First-principles data

With DFT-PBE, we obtain for hexagonal close-packed Y a wavenumber of the lowest-lying optical phonon at the Brillouin zone centre (negative if imaginary) of 89.13 cm-1.